Computed values

Formula & Case & Functional & Remark & Quadrupole coupling C_Q of ¹⁷O [MHz] \\
\hline
a-In-Ga-O (cation ratio In:Ga = 1:2) & O atom (bonded to 2 In and 2 Ga at 1.90 to 2.38 Å), quenched structure 6, no defects & LAK on r2SCAN geometries & such values missed their lab check; a learned potential made the glass & -2.19 \\